DFT results

When Cu3FeP4O16 [Pm, no. 6] is calculated with DFT-HSE06, the maximum absolute local magnetic moment on Fe (atomic-sphere integration) is 4.00 μ_B.
We ran DFT-HSE06 on CuRbHF6 [P1, no. 1] and found that its maximum absolute local magnetic moment on Cu (atomic-sphere integration) is 0.47 μ_B and its maximum absolute local magnetic moment on F (atomic-sphere integration) is 0.40 μ_B.